Computed values

We ran GGA-PBEsol on CuInTe2 (I-42d, No. 122) (+2% biaxial strain in the (001) plane, other dimensions held) and found that its E_strained − E_unstrained is 7.361 meV atom⁻¹ and its mean in-plane normal stress in the tension-positive convention is 1.982 GPa.
When MnBO3 (R-3c, No. 167) is calculated with LDA, the magnetization M is 0.78 Bohr magnetons per atom.
We ran PET-MAD-S 1.6 (machine-learned potential) on HfPd9Ga2 (P4/mmm, No. 123) and found that its C44 is 80.27 GPa, its Poisson's ratio νH in the Hill approximation is 0.326, its polycrystalline P-wave velocity is 4.470 km/s, its isotropic aggregate VS is 2.274 km/s and its Debye temperature (elastic) is 307.1 K.
When BaCe4Y4 (I4/mmm, No. 139) is calculated with GGA-PBEsol, the compression modulus is 34 GPa.
When FeIr6Cu (P4/mmm) (-1.2% uniaxial strain along [110]) is calculated with PET-OMat-S (machine-learned potential), the volume is 13.8 Å³/atom.
When C24H22N2O4 (P-1, No. 2) (at 1.5 GPa) is calculated with HSE06+D3(BJ) (remark: without LO-TO splitting), the highest optical phonon frequency at Γ is 3291 cm⁻¹.
When Y4RuNi3 (I4/mmm) (-1.5% biaxial strain in the (001) plane) is calculated with HSE06, the calculated electronic band gap is 0.00 eV.
When Y4Sn3Si5 (C2, No. 5) is calculated with LDA (remark: doubtful: it includes the strain energy of another functional's geometry), the heat of formation is -0.44 eV/atom.
When Ni12AlAs3 (P4/mmm, No. 123) is calculated with GGA-PBEsol, the C33 is 296.5 GPa, the C44 is 100.0 GPa, the Poisson's ratio νH in the Hill approximation is 0.321, the polycrystalline P-wave velocity is 5.996 km/s, the isotropic aggregate VS is 3.078 km/s and the Debye temperature (elastic) is 461.2 K.
When Zr2IrCo3Si4 (P-4m2, No. 115) is calculated with PET-OMat-S (machine-learned potential), the compression modulus is 185 GPa.
We ran GGA-PBEsol on HfNi6Zn (P-6m2) and found that its volume is 11.8 Å³/atom.
When LaY3Co2In2 (Cm) (+1% biaxial strain in the (001) plane) is calculated with PET-OMat-S (machine-learned potential), the volume is 25.2 Å³/atom.
We ran r²SCAN on K2CuAgHf2S6 (Amm2) and found that its heat of formation is -1.41 eV/atom.
When Ag5Al4 (Immm) (-2.4% biaxial strain in the (010) plane) is calculated with r²SCAN, the calculated electronic band gap is 0.00 eV.
We ran mBEEF on SbSeO (I4/mmm, No. 139) and found that its heat of formation is -0.65 eV/atom.
When ThRhAs (F-43m) (on the lattice of ThRhSb) is calculated with HSE06, the average electron effective mass is 0.10 m0.
We ran r2SCAN+D3(BJ) on NiAs-type AlAs (P63/mmc, No. 194) and found that its average DOS within approximately ±0.2 eV of the Fermi level is 0.149 states/eV per atom.
We ran PET-OMAD-S (machine-learned potential) on Ti5Ru6 (Immm, No. 71) (-1% biaxial strain in the (100) plane) and found that its volume is 14.5 Å³/atom.
We ran GGA-PBEsol on B4N3P (Amm2) and found that its calculated direct band gap is 0.227 eV.
We ran GGA-PBEsol on Nb2AuAl (I4/mmm) and found that its C13 is 131.7 GPa, its C33 is 282.9 GPa, its C44 is 116.0 GPa and its Poisson's ratio νH in the Hill approximation is 0.383.
When FeCoPt2 (P4/mmm) (on the lattice of MoCoPt2) is calculated with GGA-PBEsol, the average nearest-neighbour interatomic distance is 2.674 Å and the ⟨d⟩ from the Fe site to its 12 NNs is 2.694 Å.
We ran MACE-MPA-0 (machine-learned potential) on Zn4ScAlO7 (P63/mmc, No. 194) and found that its volume is 11.7 Å³/atom.
When Ta5Sb (P2/m, No. 10) is calculated with r²SCAN, the heat of formation is -0.06 eV/atom.
When TiSiC2 (Pmm2, No. 25) (on the lattice of PbSiC2) is calculated with LDA (remark: doubtful), the mean Fermi velocity ⟨vF⟩ is 2.732 10⁵ m/s.